Crystal	Symmetry	Theory	Magnetization M [Bohr magnetons per atom]
Ti3Mo	No. 166	r2SCAN meta-GGA	0.57